Simulation summary

Task: estimate the DFT (PBEsol) result for diffusion of Cu within the plane of the Σ3 (112)/[1-10] symmetric tilt GB of FCC Al (remark: the same calculation in r2SCAN missed its lab check).
Answer: ΔE_seg (reference: most stable solute site in bulk Al, negative = segregation favored) -0.24 eV

Task: estimate the transition-state theory on rev-vdW-DF2//r2SCAN+rVV10 result for WF6 adsorbed on a full inhibitor layer of acetylacetone (enol) (bound by Hacac → C5H7O2* + ½ H2; 3.4 per nm²), less one molecule per cell, on clean TiN (100) facet (A = 1.78 nm², P = 10 Pa) (remark: not checked against measurements; it binds more strongly between the inhibitors; its electronic state is in doubt; the adsorbed precursor is ionized, so this holds only at about one per cell; with estimated vibrations).
Answer: log10 θ_eq of the intact molecule at 400 °C, neglecting reactions -4.9